Computed values

Task: estimate the hybrid DFT (HSE06) result for YScGe2O7 [C2].
Answer: calculated density 4.502 g/cc, mean nearest-neighbour distance 1.820 Å, unit-cell parameter a 6.794 Å, unit-cell edge length b 8.860 Å, cell parameter along the c axis 4.896 Å and lattice parameter β (conventional cell) 101.8 deg

Q: What does r2SCAN+SOC give for RuCu7 [P4/mmm]?
A: The calculated band gap Eg is 0.00 eV.